| crystal | symmetry | system | method | remark | result |
|---|---|---|---|---|---|
| La2PbSnO6 | R-3 | - | MACE-MPA-0 (machine-learned potential) | without LO-TO splitting | highest zone-center phonon frequency 548 cm⁻¹ |
| 1T-titanium disulfide | P-3m1 | ε_biax = +1% in the (0001) plane | GFN1-xTB (tight binding) | doubtful: it relaxed to a cell whose proportions differ from the given one's by over 8% | energy relative to the unstrained cell 1.399 meV/atom; mean in-plane stress, positive in tension 1.263 GPa |
| SnSiC2 | P-4m2 | - | PBE | - | lowest optical phonon at the zone centre (negative if imaginary) 237.5 cm⁻¹ |
| CsKMgSe2 | P-4m2 | - | PET-OMat-S+D3(BJ) (machine-learned potential) | - | formation energy -0.85 eV per atom |
| Ta3Ru5B2 | P4/mbm | - | PBE | doubtful: the k-mesh, or the interpolation on it, may be too coarse | volume 13.4 Å³ per atom |
| Na2PdH2 | I4/mmm | - | LDA | - | density of states within about 0.2 eV of the Fermi level 0.085 states/eV per atom |
| Ga2AlPAs2 | I-4m2 | ε_biax = -3.6% in the (100) plane | PBEsol | - | mean electron effective mass 0.34 electron masses |
| Sc3BSn | Pm-3m | cell parameters taken from Sc3BPb | PBEsol | - | shear modulus (Hill average) 71.06 GPa; Young's modulus (Hill average) 166.2 GPa; elastic constant C11 199.7 GPa; elastic constant C12 25.80 GPa; elastic constant C44 62.08 GPa; Poisson's ratio (Hill average) 0.169 |
| OI-hafnium oxide | - | ε_biax = +1.6% in the (001) plane | PBEsol | - | energy relative to the unstrained cell 7.775 meV/atom; mean in-plane stress, positive in tension 7.042 GPa |
| HfZr2Nb2N5 | R3m | -0.5% uniaxial deformation along [0001] | PBE | - | density of states within about 0.2 eV of the Fermi level 0.362 states/eV per atom; energy relative to the unstrained cell 0.283 meV/atom; uniaxial stress, positive in tension -1.427 GPa |
| PbSi6C7 | I-4m2 | - | PBE | - | volume 11.5 Å³ per atom |
| In4AlAs5 | R3m | - | PET-MAD-S 1.6+D3(BJ) (machine-learned potential) | - | lowest optical phonon at the zone centre (negative if imaginary) 32.14 cm⁻¹ |